[PBEsol] In4 Ir3 Rh1 (space group I4/mmm), neutral Ir monovacancy (VIr) (8-fold site), 32-atom host supercell: electronic DOS in a window of about ±0.4 eV centered on the Fermi energy = 0.483 states/eV per atom
[N12] Hf1 Si1 W1 (space group Pnma), Ni on the Si site (NiSi), 1 of 8 replaced: electronic DOS in a window of about ±0.4 eV centered on the Fermi energy = 0.405 states/eV per atom
[AM05] RuRhAlSi (space group F-43m): electronic DOS in a window of about ±0.4 eV centered on the Fermi energy = 0.346 states/eV per atom
[PBEsol] blue gold (AuIn2), Mn on the In site (MnIn), 1 of 16 replaced: electronic DOS in a window of about ±0.4 eV centered on the Fermi energy = 0.358 states/eV per atom, spin polarisation of the electronic states near the Fermi level = -6.17 %, total spin moment per cell = 4.356 μ_B, maximum site-projected spin moment = 4.188 μ_B